Computed values

With DFT (r2SCAN), we obtain for V3Cr6Mo3Ge4 [P1] a crystal density of 8.360 g cm⁻³, a mean distance to the closest neighbouring atom of 2.397 Å, a unit-cell edge length a of 6.621 Å, a b-axis lattice constant of 6.625 Å, a lattice parameter c of 6.644 Å and a mean Mo–neighbor distance (14 nearest neighbors) of 2.736 Å.
Calculations on Mg3Ag2Y2 [C2/m] with DFT (r2SCAN) yield a crystal density of 4.748 g cm⁻³, a mean distance to the closest neighbouring atom of 2.846 Å, a unit-cell edge length a of 10.16 Å, a b-axis lattice constant of 4.643 Å, a lattice parameter c of 7.468 Å and a ∠(a, c) of the conventional cell of 112.1 degrees.
With DFT (r2SCAN), we obtain for Hf2V3W4 [Immm] a crystal density of 14.20 g cm⁻³, a mean distance to the closest neighbouring atom of 2.643 Å, a unit-cell edge length a of 3.167 Å, a b-axis lattice constant of 9.508 Å, a lattice parameter c of 9.671 Å and a mean Hf–neighbor distance (14 nearest neighbors) of 2.997 Å.
With DFT (r2SCAN), we obtain for AlGaB4 [Immm] a crystal density of 4.353 g cm⁻³, a mean distance to the closest neighbouring atom of 1.969 Å, a mean Al–neighbor distance (12 nearest neighbors) of 2.419 Å and a mean Ga–neighbor distance (12 nearest neighbors) of 2.430 Å.
Calculations on GaAl3Ge4O14 [P1] with DFT (r2SCAN) yield a crystal density of 4.316 g cm⁻³, a mean distance to the closest neighbouring atom of 1.746 Å, a unit-cell edge length a of 5.284 Å, a b-axis lattice constant of 5.325 Å, a lattice parameter c of 9.763 Å and a mean Al–neighbor distance (5 nearest neighbors) of 1.845 Å.
With DFT-PBEsol, we obtain for Ta4TiTl3 [Cmmm] a crystal density of 15.22 g cm⁻³, a mean distance to the closest neighbouring atom of 2.868 Å, a unit-cell edge length a of 8.989 Å, a b-axis lattice constant of 9.122 Å, a lattice parameter c of 3.684 Å and a mean Ti–neighbor distance (12 nearest neighbors) of 2.968 Å.
Calculations on HfZr2Ti3Sn3 [Amm2] with DFT (r2SCAN) yield a crystal density of 7.665 g cm⁻³, a mean distance to the closest neighbouring atom of 2.827 Å, a unit-cell edge length a of 3.866 Å, a b-axis lattice constant of 12.91 Å, a lattice parameter c of 7.475 Å and a mean Zr–neighbor distance (11 nearest neighbors) of 3.131 Å.
With DFT (r2SCAN), we obtain for Ag4SrBa3As2Sb2 [Cm] a crystal density of 6.295 g cm⁻³, a mean distance to the closest neighbouring atom of 2.967 Å, a unit-cell edge length a of 19.79 Å, a b-axis lattice constant of 4.731 Å, a lattice parameter c of 8.198 Å and a ∠(a, c) of the conventional cell of 114.5 degrees.
Calculations on SnSeS [Pc] with r2SCAN+D3(BJ) yield a crystal density of 4.317 g cm⁻³, a mean distance to the closest neighbouring atom of 2.459 Å, a unit-cell edge length a of 6.289 Å, a b-axis lattice constant of 8.833 Å, a lattice parameter c of 6.471 Å and a ∠(a, c) of the conventional cell of 100.5 degrees.
Calculations on Ti4Mn2Rh4Au2AlGa3 [Fmm2] with DFT (r2SCAN) yield a crystal density of 9.833 g cm⁻³, a mean distance to the closest neighbouring atom of 2.594 Å, a unit-cell edge length a of 8.450 Å, a b-axis lattice constant of 8.464 Å, a lattice parameter c of 12.68 Å and a mean Ga–neighbor distance (13 nearest neighbors) of 2.776 Å.
With DFT (r2SCAN), we obtain for Pt5RhAg3 [Fmm2] a crystal density of 16.50 g cm⁻³, a mean distance to the closest neighbouring atom of 2.758 Å, a unit-cell edge length a of 4.002 Å, a b-axis lattice constant of 11.76 Å, a lattice parameter c of 11.99 Å and a mean Rh–neighbor distance (12 nearest neighbors) of 2.792 Å.
Calculations on Sr2Ba2LiB3N6 [Fmmm] with hybrid DFT (HSE06) yield a crystal density of 4.280 g cm⁻³, a mean distance to the closest neighbouring atom of 1.828 Å, a unit-cell edge length a of 7.618 Å, a b-axis lattice constant of 10.49 Å, a lattice parameter c of 11.13 Å and a mean Sr–neighbor distance (6 nearest neighbors) of 2.684 Å.
With DFT (r2SCAN), we obtain for Bi3Ga4SbS8 [R-3m] a crystal density of 5.722 g cm⁻³, a mean distance to the closest neighbouring atom of 2.836 Å, a unit-cell edge length a of 8.084 Å, a lattice parameter c of 19.75 Å, a mean Bi–neighbor distance (6 nearest neighbors) of 2.851 Å and a mean Sb–neighbor distance (6 nearest neighbors) of 2.805 Å.
With DFT (r2SCAN), we obtain for Cu8AuAgHf2 [P-4m2] a crystal density of 11.87 g cm⁻³, a mean distance to the closest neighbouring atom of 2.569 Å, a mean Au–neighbor distance (16 nearest neighbors) of 2.889 Å and a mean Ag–neighbor distance (16 nearest neighbors) of 2.889 Å.
Calculations on Ru2Ba3O8 [R-3m] with DFT (r2SCAN) yield a crystal density of 5.728 g cm⁻³, a mean distance to the closest neighbouring atom of 2.011 Å, a unit-cell edge length a of 5.858 Å, a lattice parameter c of 21.72 Å and a mean Ru–neighbor distance (4 nearest neighbors) of 1.826 Å.
Calculations on Cd4Nb5Ta [Cmmm] with DFT (r2SCAN) yield a crystal density of 9.456 g cm⁻³, a mean distance to the closest neighbouring atom of 2.859 Å, a unit-cell edge length a of 4.791 Å, a b-axis lattice constant of 16.76 Å, a lattice parameter c of 4.791 Å and a mean Ta–neighbor distance (8 nearest neighbors) of 2.789 Å.